DFT results

crystal  space group  system  functional  remark  result  experimental value
CdPbSSe  P-6m2  -  GLLB-SC  -  calculated bandgap 1.23 eV  -
TiV2Ru  F-43m  -  vdW-DF-C09  -  mean atomic volume 13.6 A^3/atom  -
AZTS (Ag2ZnSnS4)  I-42m  +1.5% biaxial strain in the (001) plane  WC  without LO-TO splitting  highest Γ-point phonon frequency 324 cm^-1  -
wurtz-stannite MgCu2SiSe4  -  +2.25% shear strain between [010] and [100]  GGA-PBEsol  doubtful  ε_s 10.4  -
Sc3BiSe4Cl4  Cm  -  rVV10  -  calculated bandgap 1.91 eV  -
HfPt2Se5Te  Cm  -  rVV10  -  mean atomic volume 24.7 A^3/atom  -
TaGeSb  P4/nmm  -  HSE  -  density of states within about 0.2 eV of the Fermi energy 0.211 states/eV per atom; Hill shear modulus 94.27 GPa; modulus of elasticity (Hill average) 231.9 GPa; second-order elastic constant C11 240.1 GPa; second-order elastic constant C12 93.37 GPa; second-order elastic constant C13 76.56 GPa  -
SrPt2Ag3  P6/mmm  -  HSE  -  calculated bandgap 0.00 eV  -
Sr2Li2SSeF2  P4mm  -  GGA-PBEsol  -  conduction-band effective mass 0.50 mₑ  -
Hf3In2Al  P4/mmm  -  AM05  -  heat of formation -0.28 eV per atom  -
BaMg2Sb2  C2/c  -  r²SCAN  -  lowest q = 0 optical phonon frequency ν_opt (minus sign if imaginary) 45.79 cm^-1; orientation-averaged phonon thermal conductivity at 300 K 0.855 W/mK; average lattice thermal conductivity of the isotopically pure crystal at 300 K 0.860 W/mK  -
IrRhPt10  C2/m  -  PET-MAD-S 1.6 (machine-learned potential)  -  lowest q = 0 optical phonon frequency ν_opt (minus sign if imaginary) 78.88 cm^-1  -
MgSnP2  I-42d  -  HISS  -  calculated bandgap 2.57 eV  -
AlB2-type calcium disilicide  -  -  r²SCAN  -  a 4.038 Å; length of lattice vector c 4.315 Å; ρ 2.623 g/cm³; nearest-neighbor distance averaged over all atoms 2.613 Å; shortest Si nearest-neighbour distance 2.331 Å; distance from Si to its farthest first-shell neighbor 2.331 Å  CaSi2 (R-3m): density 2.399 g/cm³ (X-ray)
ordered Ga0.75Al0.25As  Pmm2  -  GGA-PBEsol  -  heat of formation -0.34 eV per atom  -
r-boron nitride  -  +2% biaxial strain in the (0001) plane  r²SCAN+rVV10  -  strain energy E_s 23.25 meV atom⁻¹; mean in-plane stress (negative in compression) 20.72 GPa  -
KNaTiWN4  I-4  -  r²SCAN-L  -  orientationally averaged effective hole mass (harmonic average) 1.390 mₑ  -
Bi2O2S  Pnnm  at 16 GPa  PET-OMAD-S+D3(BJ) (machine-learned potential)  -  mean atomic volume 14.9 A^3/atom  -
InGaS2Se  Cmc21  -0.75% uniaxial strain along [010]  rVV10  -  mean atomic volume 24.1 A^3/atom  -
LaAl4  I4/mmm  -  TPSS  -  density of states within about 0.2 eV of the Fermi energy 0.482 states/eV per atom  -
Hf6N2O  P-31m  -  GGA-PBEsol  -  ρ(300 K) 51.1 μΩ·cm  -
Li2MgZnH6  R3  at 3 GPa  evGW0@r²SCAN  -  calculated bandgap 4.85 eV  -
CsKBi2O4  C2  -  r²SCAN  -  ρ 6.069 g/cm³; nearest-neighbor distance averaged over all atoms 2.273 Å; a 8.118 Å; length of lattice vector b 8.914 Å; length of lattice vector c 5.964 Å; angle between the a and c axes of the conventional cell 124.0 degrees  -
IrRh2Te3S6  C2/m  -  SCAN+rVV10  doubtful: it includes the strain energy of another functional's geometry  heat of formation -0.38 eV per atom  -
SnPbGe7Si  Cm  -  HSE  -  heat of formation 0.11 eV per atom  -
MgPt3O6  Cmmm  -  r²SCAN  without LO-TO splitting  highest Γ-point phonon frequency 739 cm^-1  -
LaMgZn2Al2  P-3m1  -  PBEsol+D3(BJ)  -  mean atomic volume 19.1 A^3/atom  -
Ge2SO3  P21  -  LDA  -  heat of formation -1.46 eV per atom  -
Ta4AuC2P  P-6m2  -  PET-OMat-S (machine-learned potential)  -  heat of formation -0.62 eV per atom  -
Nb5Cr  Cmmm  at 10 GPa  GGA-PBEsol  -  mean atomic volume 15.7 A^3/atom  -
ordered Hf0.5Ti0.5Au  P4mm  -  HSE12s  -  density of states within about 0.2 eV of the Fermi energy 0.422 states/eV per atom; average band velocity magnitude at E_F 5.316 10⁵ m/s  -
RuNiGaMg  Pmmm  -  HSE  -  calculated bandgap 0.00 eV  -